First-principles data

At the LDA level, a (10-10)-oriented film of Al2MgB6 (about 14 Å thick ({11-20} on the underlying hexagonal axes)) (remark: doubtful) shows a workfunction of 5.24 eV.

At the LDA level, the (11-20) surface of K2MgCoH6 (P-3m1) (8.6 Å film) shows a workfunction of 2.65 eV.

According to r2SCAN+rVV10, the (100) surface of Ru2Ir3Co2 (C2/m) (8.7 Å film) has a workfunction of 4.87 eV.

At the r2SCAN level, the (100) surface of SrPd2InSi (P4/nmm) (6.5 Å film) shows a workfunction of 3.65 eV.

At the HSE06 level, Zn2Lu (110) (Imma, orthorhombic) (5.5 Å film) shows a workfunction of 3.47 eV.

At the HSE06 level, a (001)-oriented film of CrW (about 13 Å thick ({110} on the underlying cubic axes)) shows a workfunction of 4.96 eV.

At the AM05 level, the (10-10) surface of Y3PTe2 (P-3m1) (10.7 Å film) shows a workfunction of 2.80 eV.

At the r2SCAN+SOC level, InAg3Ca (100) (I4mm, tetragonal) (8.2 Å film) shows a workfunction of 3.74 eV.

At the HSEsol level, a (10-10)-oriented film of MgSr5 (about 12 Å thick ({11-20} on the underlying hexagonal axes), with Ba for the outermost Sr) shows a workfunction of 2.40 eV.

According to HSE06, Pd3PtMg2 (100) (Cmmm, orthorhombic) (8.0 Å film) has a workfunction of 4.31 eV.

At the TASK level, PtRh3 (110) (P4/mmm, tetragonal) (5.7 Å film) shows a workfunction of 4.73 eV.

At the HSE12s level, Au4Si (001) (C2221, orthorhombic) (3.9 Å film) (remark: doubtful) shows a workfunction of 4.63 eV.

According to PBEsol, the (110) surface of Ti2RuRh (Fm-3m) (4.3 Å film) has a workfunction of 4.31 eV.

According to r2SCAN, Zn4Th (100) (I4/mmm, tetragonal) (8.4 Å film) has a workfunction of 3.96 eV.

At the r2SCAN level, the (110) surface of V5Cr4 (I4/mmm) (12.3 Å film) shows a workfunction of 4.91 eV.

At the r2SCAN level, Sb incorporated on the Se sublattice in a sheet of VZr2Se6 (1 in 24) (remark: doubtful) shows a workfunction of 5.55 eV.

According to LDA, Co3Rh (110) (P4/mmm, tetragonal) (5.4 Å film) has a workfunction of 4.90 eV.

According to HSE06, SnNi2Sb (11-20) (P-6m2, hexagonal) (3.9 Å film) has a workfunction of 4.65 eV.

According to HSE06, the (110) surface of CoNi4 (I4/m) (7.8 Å film) has a workfunction of 4.13 eV.

According to r2SCAN, B19 PtV (001) (4.7 Å film) has a workfunction of 5.09 eV.

At the HSE06 level, SnFeRuZr (110) (F-43m, cubic) (6.7 Å film) (remark: doubtful: this k-mesh is coarse for a metal) shows a workfunction of 4.08 eV.

At the r2SCAN level, V7Ti5 (10-10) (P-3m1, trigonal) (12.9 Å film) shows a workfunction of 4.04 eV.

According to r2SCAN, RhZrMg2 (110) (P4mm, tetragonal) (4.6 Å film) has a workfunction of 3.76 eV.

At the r2SCAN+rVV10 level, Cl incorporated on the O sublattice in a sheet of NiO2 (1 in 24) (remark: doubtful) shows a workfunction of 7.06 eV.

According to PBEsol, the (110) surface of Ti2CoPd (P4/mmm) (4.0 Å film) has a workfunction of 4.12 eV.

At the PBEsol level, WTaGe (10-10) (P-62m, hexagonal) (18.3 Å film) shows a workfunction of 4.65 eV.

According to PBEsol, AlFe5Si4 (101) (P4/mmm, tetragonal) (8.1 Å film) has a workfunction of 4.48 eV.

According to PBEsol, the (010) surface of LaNiGe2 (Pnma) (10.5 Å film) has a workfunction of 3.81 eV.

At the PBEsol level, the (100) surface of NaSr3Sb2H (Immm) (11.8 Å film) shows a workfunction of 3.29 eV.

According to rVV10, a nanosheet of Zr2Hf3S8Te2 (Cm, monoclinic) (1 layer) has a workfunction of 5.17 eV.

According to PBEsol, PtY5Te4 (110) (I4/mmm, tetragonal) (11.9 Å film) has a workfunction of 3.22 eV.

At the PBEsol level, PtHf6Se2 (10-10) (P-62m, hexagonal) (12.8 Å film) shows a workfunction of 3.81 eV.